Formula  Space group  Theory  Bulk modulus B0 [GPa]  lab value
rhombohedral Pt3Te8  R-3, no. 148  r2SCAN  48  -
CaRh3Si2  Imma  r2SCAN  166  -
Sc4Sb3S  R-3m  r2SCAN+rVV10  78  -
tetragonal UTi4N4  I4/m, no. 87  r2SCAN  217  -
monoclinic SrMn4O8  C2/m, no. 12  r2SCAN  81  -
tetragonal Zn5Al4  I4/mmm, no. 139  r2SCAN  91  -
ScTiO3  R-3  r2SCAN+U  195  -
orthorhombic La3Pd2Cu9  Immm, no. 71  r2SCAN+rVV10  102  -
triclinic FeTiO3  P-1, no. 2  r2SCAN+U+rVV10  190  FeTiO3 (ilmenite, R-3): bulk modulus = 170 GPa
tetragonal Zn2SeS  P-4m2, no. 115  r2SCAN  71  -
Mg3MoO6  R3  r2SCAN+rVV10  155  -
WIn31Sn16S16  P2  r2SCAN+rVV10  43  -
orthorhombic CsY2CuS4  Cmcm, no. 63  r2SCAN+rVV10  61  -
SbSiTe3  R-3  r2SCAN  17  -
CaZn2AlSi  Imm2  r2SCAN  74  -
monoclinic La8Zn7C8As  Cm, no. 8  r2SCAN  69  -
monoclinic MgGa2SnN4  Pc, no. 7  r2SCAN  163  -
cubic Ce3HgO  Pm-3m, no. 221  r2SCAN+rVV10  70  -
hexagonal Nb2RhGa3  P63/mmc, no. 194  r2SCAN  184  -
monoclinic Ba5Ru2O9(O2)  C2/c, no. 15  r2SCAN  92  -
Bi6RuO12  P-1  r2SCAN  81  -
Cd4TeSe3  Pmm2  r2SCAN  48  -
1T-IrTe2  -  r2SCAN+rVV10  63  bulk modulus = 126 GPa
orthorhombic CaLaPt2  Amm2, no. 38  r2SCAN  80  -